When α-vanadium(V) oxide (shear strain of +3% between the [001] and [010] directions) is calculated with CHGNet 0.3.0+D3(BJ) (machine-learned potential), the ΔE vs. the undeformed cell is 0.954 meV atom⁻¹ and the shear stress σs is 0.802 GPa.

We ran CHGNet 0.3.0 (machine-learned potential) on VTi₂Te₄ in P1̄, No. 2 (+1.6% isotropic strain within the (001) plane) and found that its ΔE vs. the undeformed cell is 1.318 meV atom⁻¹ and its average in-plane stress (σxx + σyy)/2 (tensile > 0) is 0.540 GPa.

We ran PBEsol on Al₂Fe₃ in Fdd2, No. 43 (-1.6% isotropic strain within the (010) plane) (remark: doubtful) and found that its ΔE vs. the undeformed cell is 6.164 meV atom⁻¹.

When PtPd2Au in P4/mmm (+1% biaxial strain in the (001) plane) is calculated with LDA (remark: doubtful), the ΔE vs. the undeformed cell is 1.467 meV atom⁻¹.

When Al₈SiCN₄S₂ in Amm2, No. 38 (-4.5% strain along the [100] axis, no transverse cell relaxation) is calculated with MACE-MPA-0 (machine-learned potential), the ΔE vs. the undeformed cell is 18.07 meV atom⁻¹ and the stress along the uniaxial loading direction (positive for tension) is -9.394 GPa.

We ran PET-OMat-S (machine-learned potential) on chalcopyrite cadmium germanium arsenide in I4̄2d, No. 122 (-2.4% isotropic strain within the (100) plane) and found that its ΔE vs. the undeformed cell is 7.236 meV atom⁻¹ and its average in-plane stress (σxx + σyy)/2 (tensile > 0) is -1.904 GPa.

We ran r2SCAN on A15 Cr₃Ge (-3% isotropic strain within the (111) plane) and found that its ΔE vs. the undeformed cell is 34.16 meV atom⁻¹ and its average in-plane stress (σxx + σyy)/2 (tensile > 0) is -16.22 GPa.

When PdNiCo₃Fe₅ in Cm, No. 8 (uniaxial strain ε = -0.75% along [010]) is calculated with SevenNet-0 (machine-learned potential), the ΔE vs. the undeformed cell is 0.266 meV atom⁻¹ and the stress along the uniaxial loading direction (positive for tension) is -0.965 GPa.

When Mn6BGe2 in P-62m (+1.5% uniaxial strain along [11-20], other dimensions held) is calculated with SevenNet-l3i5 (machine-learned potential) (remark: doubtful: it relaxed to a cell whose proportions differ from the given one's by over 8%), the ΔE vs. the undeformed cell is 1.600 meV atom⁻¹ and the stress along the uniaxial loading direction (positive for tension) is 2.921 GPa.

We ran rev-vdW-DF2 on SnHf₄S₇Se₃ in P3m1, No. 156 (uniaxial strain ε = +1.6% along [112̄0]) and found that its ΔE vs. the undeformed cell is 2.132 meV atom⁻¹ and its stress along the uniaxial loading direction (positive for tension) is 1.900 GPa.

We ran PBEsol on Sn₂Pb₃MgS₆ in P3m1, No. 156 (-0.5% isotropic strain within the (0001) plane) and found that its ΔE vs. the undeformed cell is 0.351 meV atom⁻¹ and its average in-plane stress (σxx + σyy)/2 (tensile > 0) is -0.445 GPa.

We ran PET-OMat-S (machine-learned potential) on ZnPt₄Fe in P4/mmm, No. 123 ((001) biaxial strain, ε∥ = -4.5%, ε⊥ = 0) and found that its ΔE vs. the undeformed cell is 67.61 meV atom⁻¹ and its average in-plane stress (σxx + σyy)/2 (tensile > 0) is -21.87 GPa.